formula	system	method	remark	result
OH on clean In₀.₅Ga₀.₅As(110)	molecularly adsorbed at 0.69 per nm²	HSE06-D3//r²SCAN+rVV10	the same calculation in r2SCAN+rVV10 missed its lab check; the alloy is an ordered stand-in	adsorption energy (negative if bound) -2.49 eV
H₂O on AlN(0001) with 75% of top Al sites capped by NH₂ and 25% by NH₃	molecularly adsorbed at 1.00 per nm²	RPA+rSE@PBEsol//r²SCAN+rVV10	not checked against measurements; the slab has an unscreened polarization field	adsorption energy (negative if bound) -0.31 eV
SiCl4 adsorbed on bare zinc-blende ZnS(110)	molecularly adsorbed at 0.82 per nm²	HSE06-D3//r²SCAN+rVV10	the same calculation in r2SCAN+rVV10 missed its lab check; at best metastable, as a reacted form is lower in r2SCAN+rVV10	adsorption energy (negative if bound) -0.71 eV
Ni(tmeda)Cl2 adsorbed on Ni/Si-terminated NiSi(010) (axes b < a < c)	tmeda: tetramethylethylenediamine	RPBE//rev-vdW-DF2	the same calculation in rev-vdW-DF2 missed its lab check; may be bound too weakly, as this method favours another spin; some starts fell apart, so it may be short-lived	adsorption energy E_ads (negative = bound) -1.10 eV; formation energy referenced to solid Ni and gas-phase CH₄, NH₃, HCl and H₂ 5.73 eV
WOCl₄ on the Si(100)-(2×1):Cl surface, one Cl on every dimer atom	molecularly adsorbed at 0.85 per nm²	rev-vdW-DF2//r²SCAN+rVV10	not checked against measurements	adsorption energy (negative if bound) -0.40 eV
EtOH adsorbed on Mo(110), with half a layer of O in threefold hollows (2×1)	molecularly adsorbed at 0.89 per nm²	rev-vdW-DF2	not checked against measurements	adsorption energy (negative if bound) -0.96 eV
acetylacetone (enol) adsorbed on bare monoclinic WO3(001)	molecularly adsorbed at 0.92 per nm²	r²SCAN+rVV10	-	adsorption energy (negative if bound) -1.41 eV
RuO4 adsorbed on bare α-quartz SiO2(0001), closed by siloxane bridges	coverage 0.70 per nm², intact	RPA@PBEsol//r²SCAN+rVV10	not checked against measurements	adsorption energy (negative if bound) -0.26 eV
SiI3N(C(CH3)(NCH3))(CH3) adsorbed on Ru/Si-terminated CsCl-type RuSi(110)	-	RPBE//rev-vdW-DF2	the same calculation in rev-vdW-DF2 missed its lab check; a lower, chelated state may have been missed	adsorption energy E_ads (negative = bound) 1.06 eV; formation energy with gas-phase CH₄, NH₃, SiH₄, HI and H₂ molecules as reference 4.37 eV
EtOH adsorbed on Ge(100)-(2×1), with one Cl on each dimer atom	molecularly adsorbed at 0.78 per nm²	r²SCAN+rVV10	not checked against measurements	adsorption energy (negative if bound) -0.43 eV
MgCp2 adsorbed on amorphous Si3N4 with 4.3 NH2 and 4.3 NH per nm²	coverage 0.86 per nm², intact	ωB97M-V//r²SCAN+rVV10	not checked against measurements; partly dissociated, with a bond stretched by over 18%; one small patch, and a learned potential made the glass; the surface is metastable, as it has a lower form	adsorption energy (negative if bound) -1.31 eV
H₂/chlorinated m-HfO₂(1̄11) with 2.3 terminal + 6.9 bridging Cl nm⁻²	molecularly adsorbed at 0.76 per nm²	ωB97M-V//r²SCAN+rVV10	not checked against measurements	adsorption energy (negative if bound) -0.08 eV
NEtMe2 adsorbed on hydroxylated α-Al2O3(0001), with 15.3 bridging OH per nm²	molecularly adsorbed at 0.73 per nm²	HSE06-D3//r²SCAN+rVV10	not checked against measurements	adsorption energy (negative if bound) -0.75 eV
Cu(111) with adsorbed GaBr₃ and no other surface species or termination layer	molecularly adsorbed at 1.14 per nm²	vdW-DF2	the same calculation in r2SCAN+rVV10 missed its lab check; counts from the monomer, though the vapour can be largely dimers; at best metastable, as a reacted form is lower in r2SCAN+rVV10	adsorption energy (negative if bound) -1.30 eV
Hacac adsorbed on Ru(10-11)	Hacac: acetylacetone (enol)	r²SCAN+rVV10//rev-vdW-DF2	the same calculation in rev-vdW-DF2 missed its lab check	adsorption energy E_ads (negative = bound) -2.54 eV; E_f [CH₄(g)/H₂O(g)/H₂(g) reference] 3.49 eV
Hf(NMe2)4 adsorbed on bare rutile SnO2(110)	molecularly adsorbed at 0.78 per nm²	rev-vdW-DF2//r²SCAN+rVV10	not checked against measurements; the gap nearly closes, so it's sensitive to the cell and method; depends on the slab's thickness	adsorption energy (negative if bound) -3.79 eV
Al(CH3CH(CH2)CH3)2(CH2CHCH2) adsorbed on Al/Co-terminated CoAl(110)	-	r²SCAN+rVV10//rev-vdW-DF2	the same calculation in rev-vdW-DF2 missed its lab check; a bond is so stretched that an adsorbate may be little more than its pieces; the program warned about an electronic state; some starts fell apart, so it may be short-lived; the slab's lower magnetic state isn't used	adsorption energy E_ads (negative = bound) -3.45 eV; formation energy w.r.t. Al(s) + CH₄(g) + H₂(g) 6.00 eV
atomic N adsorbed on fluorinated rutile TiO2(110), with 5.2 terminal F and 5.2 bridging F per nm²	coverage 0.87 per nm²	RPBE-D3//r²SCAN+rVV10	not checked against measurements; depends on the slab's thickness; the surface is metastable, as it has a lower form	adsorption energy (negative if bound) -0.30 eV; E_ad referenced to 0.5 N₂ 4.76 eV
C2H2 adsorbed on Si-terminated PtSi(011) (axes b < a < c)	-	rev-vdW-DF2	this method missed its lab check	adsorption energy E_ads (negative = bound) -2.28 eV; formation energy relative to CH₄(g) and H₂(g) 2.22 eV
Hf(NMe2)4 adsorbed on fluorinated wurtzite ZnO(10-10), with 11.9 F per nm²	molecularly adsorbed at 0.50 per nm²	HSE06-D3//r²SCAN+rVV10	not checked against measurements; the surface is metastable, as it has a lower form; a bond of the surface opens	adsorption energy (negative if bound) -2.70 eV
adsorbed CoH(PF₃)₄ on CoSi(100) (mixed Co/Si termination, 12.8 Si/nm² preadsorbed)	surface cell area 1.56 nm²	optB88-vdW//rev-vdW-DF2	the same calculation in rev-vdW-DF2 missed its lab check on clean surfaces	adsorption energy E_ads (negative = bound) -0.91 eV; change in adsorbate binding energy from the clean surface (positive = weakened, negative = strengthened) 0.04 eV
SiF3CH3 adsorbed on Si-terminated tetragonal WSi2(112)	-	optB88-vdW//rev-vdW-DF2	the same calculation in rev-vdW-DF2 missed its lab check	adsorption energy E_ads (negative = bound) -0.38 eV; E_form using CH₄, SiH₄, HF and H₂ gases as references -4.40 eV
atomic Cl/Pd(111), clean surface	adsorbate surface density 0.95 × 10¹⁸ m⁻²	r²SCAN+rVV10	this method missed its lab check	adsorption energy (negative if bound) -3.45 eV; E_ad referenced to 0.5 Cl₂ -2.14 eV
SiH4 adsorbed on Mo/Si-terminated tetragonal MoSi2(110)	-	r²SCAN+rVV10//rev-vdW-DF2	the same calculation in rev-vdW-DF2 missed its lab check	adsorption energy E_ads (negative = bound) -1.41 eV
TiI3 adsorbed on Si-terminated C49-TiSi2(021) (axes a < c < b)	-	RPBE//rev-vdW-DF2	the same calculation in rev-vdW-DF2 missed its lab check	adsorption energy E_ads (negative = bound) -1.33 eV; formation energy w.r.t. Ti(s) + HI(g) + H₂(g) -3.93 eV
CF₂ on H-terminated Si₀.₅Ge₀.₅(100)-(2×1), with one H per dimer atom	molecularly adsorbed at 0.82 per nm²	r²SCAN+rVV10	not checked against measurements; one random arrangement of the alloy; at best metastable, as a reacted form is lower in r2SCAN+rVV10	adsorption energy (negative if bound) -0.22 eV
EtOH adsorbed on bare NiAl(110)	coverage 1.08 per nm², intact	r²SCAN+rVV10	this method missed its lab check	adsorption energy (negative if bound) -0.88 eV
cyclic adsorbate cyclo[CH(CH₂CH₃)CH₂CH₂CH₂CH₂] on an Ir(111) slab	-	RPBE//rev-vdW-DF2	the same calculation in rev-vdW-DF2 missed its lab check	adsorption energy E_ads (negative = bound) 0.50 eV; formation energy relative to CH₄(g) and H₂(g) 6.17 eV
N₂ on the (111) surface of rhodium precovered with 4.0 NH species per nm²	surface cell area 1.01 nm²	optB88-vdW//rev-vdW-DF2	the same calculation in rev-vdW-DF2 missed its lab check on clean surfaces	adsorption energy E_ads (negative = bound) -0.56 eV; change in adsorbate binding energy from the clean surface (positive = weakened, negative = strengthened) 0.07 eV
SiH₃ adsorbed on hydroxylated m-ZrO₂(1̄11), 4.5 bridging OH nm⁻²	molecularly adsorbed at 0.75 per nm²	rev-vdW-DF2//r²SCAN+rVV10	not checked against measurements; a bond of the surface opens	adsorption energy (negative if bound) -1.30 eV
OH adsorbate on a substrate-free WSe₂ monolayer	molecularly adsorbed at 0.66 per nm²	RPBE-D3//r²SCAN+rVV10	not checked against measurements	adsorption energy (negative if bound) -0.61 eV
AlMe3 adsorbed on Pt(111), with a quarter layer of O in fcc hollows (2×2)	molecularly adsorbed at 0.94 per nm²	r²SCAN+rVV10	not checked against measurements; counts from the monomer, though the vapour can be largely dimers; at best metastable, as a reacted form is lower in r2SCAN+rVV10	adsorption energy (negative if bound) -0.96 eV